Within r2SCAN, MoCuAl$_{4}$ (space group P4/mmm) is found to have a phonon-limited basal-plane resistivity at 300 K of 23.37 micro-ohm cm, a phonon-limited resistivity along the c axis at 300 K of 23.51 micro-ohm cm, a λ$_{e}$-ph of 0.404 and an electron MFP at 300 K of 6.863 nm.
Within GW (G0W0@r²SCAN), ScZn$_{3}$InO$_{6}$ (space group R3m) is found to have a calculated band gap of 3.06 eV.
Ta$_{2}$NbCN$_{2}$ (space group Cm) was studied in WC, where its electronic density of states near the Fermi level (within about 0.2 eV) equals 0.458 states/eV per atom.
Within r2SCAN, yttrium oxyselenide (Y$_{2}$O$_{2}$Se) (space group P$\bar{3}$m1) (+2.4% biaxial strain in the (0001) plane) is found to have a volume per atom of 17.8 A^3/atom.